DFT results

We ran vdW-DF-cx on hexagonal Zr6MnInBi in P-6 (remark: doubtful: it includes the strain energy of another functional's geometry) and found that its Zr6MnIn2–Zr6MnBi2 mixing energy (P-62m endmembers as reference) is 3.399 meV atom⁻¹.